DFT results

HISS run on O replacing a dangling-bond N atom whose back-bonds go to two Ga and one Al, near an interface of Si3N4 on polar Al0.25Ga0.75N, N-face Al0.25Ga0.75N(000-1)/Si3N4, interface no. 2, 1.1 Å on the Al0.25Ga0.75N side (remark: one site in one model; not checked against measurements) finished: passivation reaction energy (exothermic negative), exchanging atoms with O2 and N2 gas molecules, Fermi level at mid-gap of Al0.25Ga0.75N = -4.46 eV